DFT results

With r2SCAN+rVV10//rev-vdW-DF2, we obtain for the reaction Ru(CH2CHCHCH2)(PhEt)* → Ru(CH2CHCHCH2)* + PhEt* on Ru(0001) precovered with 7.5 O per nm² (1.59 nm² cell, PhEt: ethylbenzene) (remark: the same calculation in rev-vdW-DF2 missed its lab check on clean surfaces' barriers; an adsorbate's ring lies on the surface, and has nearly left its metal; an adsorbed state may be short-lived; the saddle is mainly another motion than the bond's breaking) a barrier height from the adsorbed reactant to the transition state of 0.08 eV.
With DD-r2SCAN + one-dimensional multiphonon theory with HSE06 coupling, we obtain for a substitutional Cr impurity at the La site in A-lanthanum oxide (net spin 3 μB at charge 0 and 4 μB at charge -1) (remark: one vibration describes it poorly; the host also self-traps holes; from an extrapolated curve; other routes probably dominate; such values missed their lab check badly, and real capture can be far faster) a direct nonradiative multiphonon hole capture cross section at room temperature, initial charge state -1 of 2.8e-24 cm².